First-principles data

| Formula | Case | Theory | Remark | Result |
|---|---|---|---|---|
| hafnon (hafnium silicate) | interstitial fluorine diffusion, path: the lowest for long-range travel along one line, charge +1 | PBEsol | a rival form or path lies close; not checked against measurements | lowest principal value of the saddle's elastic dipole less the ground state's orientation average (positive if it expands the crystal) -12.8 eV; middle principal value of the saddle's elastic dipole less the ground state's orientation average (positive if it expands the crystal) -5.7 eV; highest principal value of the saddle's elastic dipole less the ground state's orientation average (positive if it expands the crystal) -3.0 eV |
| InGaZnO₄ in a low-density amorphous state at 4.75 g/cm³ | O atom (bonded to 1 In and 2 Zn at 1.87 to 2.05 Å), defect-free, melt-quenched sample 3 | HSE06 on r2SCAN geometries | such values missed their lab check; a learned potential made the glass | quadrupole coupling C_Q of ¹⁷O 5.33 MHz |
| a-Si₃N₄ with an areal density of 4.3 per nm² for NH₂ and 4.3 per nm² for NH | (ethylcyclopentadienyl)(pyrrolyl)ruthenium adsorbed on a full inhibitor layer of acetylacetone (enol) (bound by Hacac + NH2* → C5H7O2* + NH3; 3.4 per nm²), cell footprint 1.16 nm² | HSE06-D3(BJ)//r2SCAN+rVV10 | not checked against measurements; one patch of a glass that a learned potential made; the slab has a lower form | molecular adsorption energy (negative if bound) -0.74 eV |
| non-crystalline In-Zn oxide of metal composition In:Zn = 5:1 | In atom (bonded to 5 O and 1 H; to 6 O without the defect; 1.84 Å from the defect) at an O vacancy holding two H (charge 0; as two H on metals; the missing O was bonded to 4 In and 1 Zn; nearest metals Zn at 1.7 Å, In at 2.4 Å, In at 2.6 Å, In at 2.7 Å and In at 2.7 Å) | r2SCAN | such values missed their lab check, which had only other elements; a learned potential made the glass | quadrupole coupling C_Q of ¹¹⁵In -353 MHz; field-gradient asymmetry η 0.48 |
| Si(100)-(2×1):H (one H per dimer atom) | reaction Si-H* + SiMe3(NHSiMe3) → Si-SiMe3* + SiMe3(NH2) (ligand exchange on a hydrogen-ended surface), calculated in a cell of 1.18 square nanometers | r2SCAN+rVV10 | not checked against measurements | activation barrier (from the adsorbed state) 1.61 eV; transition-state energy (relative to the separated reactants) 1.12 eV; reverse barrier (from the adsorbed products) 1.23 eV; overall barrier (largest rise from any state to a later one, desorption included) 1.61 eV |
| non-crystalline In-Ga oxide of metal composition In:Ga = 3:1 | O atom (bonded to 1 In and 2 Ga; 3.27 Å from the defect) at an O vacancy (charge +2; the missing O was bonded to 2 In and 1 Ga; nearest metals In at 2.1 Å, Ga at 2.4 Å, In at 2.8 Å, In at 3.1 Å and In at 3.5 Å) | LAK on r2SCAN geometries | such values missed their lab check; a learned potential made the glass; includes a lasting rearrangement of the glass | quadrupole coupling C_Q of ¹⁷O 4.76 MHz |
| Mo(110) (clean surface) | reaction HfCl4 → HfCl3* + Cl* at a full inhibitor layer of pyridine (bound by pyridine → C5H4N* + ½ H2; 4.6 per nm²), surface cell area 1.54 nm², p = 10 Pa | transition-state theory on optB88-vdW//r2SCAN+rVV10 | not checked against measurements; other bonds change too; the product can fall back, so it assumes a further step that takes 1 s; with estimated vibrations | log10 of the net rate per site in s⁻¹, ignoring competing reactions (150 °C) -12.4; log10 of the net rate per site in s⁻¹, ignoring competing reactions (250 °C) -12.6; log10 of the net rate per site in s⁻¹, ignoring competing reactions (350 °C) -12.7 |
| gas-phase dissociative electron attachment e⁻ + CuF(dmap) → CuF + dmap⁻ | dmap: 1-dimethylamino-2-propoxo | PBE0-D3(BJ)//ωB97X-D3(BJ) | not checked against measurements | thermochemical threshold energy at 0 K 1.78 eV |